formula  symmetry  method  mean atomic volume [A^3/atom]
Rb2PO3  No. 12  r2SCAN+rVV10  19.6
Na5AsS4Br2  Amm2  r2SCAN+rVV10  25.2
Cu2Ni3Se8  No. 166  r2SCAN meta-GGA  18.7
ordered PbSe0.75S0.25  No. 123  r2SCAN+rVV10  28.3